| crystal | symmetry | case | method | remark | result |
|---|---|---|---|---|---|
| YSi3 | Cmcm | (150) surface | r2SCAN+rVV10 | - | work function 4.02 eV |
| Ti2Ge | P63/mmc | neutral Ti vacancy, Ti-rich | DFT (r2SCAN) | - | formation energy 1.48 eV |
| Sc3Sb2N2 | R-3m | - | DFT (r2SCAN) | - | net magnetic moment 0.00 μB per atom |
| BaLaCuZnSi2 | P3m1, trigonal | - | DFT (r2SCAN) | - | net magnetic moment 0.00 μB per atom |
| Ta3SiC | Cmcm, orthorhombic | - | DFT (r2SCAN) | - | shear modulus 134 GPa; Young's modulus 343 GPa |
| Sc2Hf3Co3Cu2Sn2Sb3 | R3m, rhombohedral | - | DFT (r2SCAN) | - | net magnetic moment 0.00 μB per atom |
| (0001) AlSiTe surface | R-3m, rhombohedral | - | r2SCAN+rVV10 | - | ionization potential 5.12 eV |
| Mg9Sb2AsN3 | Cmmm, orthorhombic | - | r2SCAN+rVV10 | - | density 4.06 g/cm³; energy above competing phases 5 meV/atom; cohesive energy 3.45 eV/atom |
| (111) TbCu4Cd surface | F-43m, cubic | - | RPBE | on the Tb side of (111), C next to Tb, H to Cu and Tb | barrier to splitting gaseous CH4 in RPBE 1.12 eV; transition-state energy for splitting CH4 in RPBE 1.12 eV; energy of CH4's fragments side by side in RPBE 0.55 eV |
| Zr8Si9Te8 | P-4m2, tetragonal | - | r2SCAN+rVV10 | - | net magnetic moment 0.00 μB per atom |
| CdSn4Te5 | I4/m | - | r2SCAN+rVV10 | - | calculated band gap 0.00 eV |
| Cu2ReCl6 | P2_1/c, monoclinic | - | r2SCAN+rVV10 | - | volume 21.3 Å³ per atom |
| Y2MnIr2 | Immm, orthorhombic | - | DFT (r2SCAN) | - | largest atomic moment 3.87 μB; magnetisation 0.00 T; size of the spin polarisation at Fermi level 0.00 %; lead of parallel spins over the best other order -79 meV per magnetic atom |
| MgAl2S4 | P4122 | - | r2SCAN+rVV10 | - | binding energy of a hydrogen-like donor 70.6 meV; orbital radius of a hydrogen-like donor 9.9 Å; static permittivity that screens a point charge 10.3 |
| Li7Nb9O18 | Cm | - | DFT (r2SCAN) | - | density 5.55 g/cm³; energy above competing phases 50 meV/atom; cohesive energy 6.12 eV/atom; states at Fermi level 0.12 per eV per atom |
| BaTiTeO6 | P312 | - | hybrid DFT (HSE06) | - | calculated band gap 4.19 eV |
| (010) CuSe2O6 surface | Cc, monoclinic | - | r2SCAN+U+rVV10 | perhaps lowered by a distortion | surface energy 0.45 J/m² |
| β-NbPd3 | Pmmn | (001) surface | DFT (r2SCAN) | - | surface energy 1.96 J/m² |
| RuCu | P4/nmm | - | DFT (r2SCAN) | - | volume 12.7 Å³ per atom |
| Ba3IrTe5 | P6_3/mcm, hexagonal | - | DFT (r2SCAN) | - | density 6.65 g/cm³; cohesive energy 4.06 eV/atom; states at Fermi level 0.069 per eV per atom |
| Th3ZrO8 | Pm-3m, cubic | - | hybrid DFT (HSE06) | - | calculated least direct gap 5.21 eV |
| (11-20) YRh2 surface | P6_3/mmc, hexagonal | - | DFT (r2SCAN) | - | work function 3.88 eV |
| Ag3Po | Pmmn, orthorhombic | - | DFT (r2SCAN) | - | calculated band gap 0.00 eV |
| Y2AgGaO5 | P31m, trigonal | - | DFT (r2SCAN) | - | net magnetic moment 0.00 μB per atom |
| Y2MnIrO6 | P2_1/c, monoclinic | - | hybrid DFT (HSE06) | - | calculated least direct gap 2.07 eV; density 7.68 g/cm³; energy above competing phases 52 meV/atom |
| LiAgAl2Se4 | I-4, tetragonal | - | r2SCAN+rVV10 | - | volume 23.6 Å³ per atom |
| TiAlSi | Cmcm | - | DFT (r2SCAN) | - | density 3.83 g/cm³; energy above competing phases 55 meV/atom; cohesive energy 4.82 eV/atom; states at Fermi level 0.37 per eV per atom |
| (10-11) TiNiRh2 surface | P6_3/mmc, hexagonal | - | DFT (r2SCAN) | - | surface energy 2.41 J/m² |
| ZnIBr | Pmmn | - | rev-vdW-DF2 | - | volume 32.3 Å³ per atom |
| Ba6SrPdSn8O24 | Pmm2, orthorhombic | - | r2SCANh | - | calculated band gap 2.21 eV |
| Mo2GeSi3 | P4mm, tetragonal | compare: mixture | BEEF-vdW | - | formation energy in BEEF-vdW -0.359 eV per atom; spread of the formation energy over BEEF-vdW's ensemble 0.249 eV per atom; spread of the energy above the mixture of its competing phases 34 meV per atom; share of the ensemble in which it lies below the mixture of its competing phases 25 % |
| Fe2Ga | P6_222, hexagonal | - | DFT (r2SCAN) | - | density 8.01 g/cm³; energy above competing phases 38 meV/atom; cohesive energy 4.14 eV/atom; states at Fermi level 0.29 per eV per atom |